DFT results

SCC-DFTB (tight binding) gives a neutral Ag self-interstitial in fcc silver (vs. pure elements, 27 atoms/cell) a formation energy of 2.29 eV.